Simulation summary

1. HfFeGe (P4/nmm), (001) surface, 6.2 Å film: HSE06+BSE binding energy of the first direct exciton 0.300 eV, energy of the first bright exciton 0.840 eV
2. VB3 (C2/m), (001) surface, 16.5 Å film: DFT (PBEsol) electron work function 4.45 eV
3. Zn3AsCl3 (Pm), neutral As-on-Cl antisite (site 3 of 3), 28-atom cell: DFT (PBEsol) (remark: doubtful: the moment doesn't fit the electron count, so bands are partly filled on this k-mesh) total magnetization of the cell 1.63 μB, maximum site-projected spin moment 0.465 μB
4. ScIn2CrO6 (R3): B3PW91 net spin moment 0.30 μ_B/atom
5. WMo4S5Se5 (Cm): SevenNet-0+D3(BJ) (machine-learned potential) mean atomic volume 18.7 Å³/atom
6. MgNi5P2 (Immm): DFT (r2SCAN) electronic DOS in a window of about ±0.2 eV centered on the Fermi energy 0.572 states/eV per atom
7. CePdAl3 (I4mm), (100) surface, 8.5 Å film: MS-PBEl electronic DOS in a window of about ±0.2 eV centered on the Fermi energy 1.608 states/eV per atom
8. Ge13C (I-4m2), Ga substituting for Ge (site 4 of 7), 1 in 26: DFT (PBEsol) electronic DOS in a window of about ±0.4 eV centered on the Fermi energy 0.152 states/eV per atom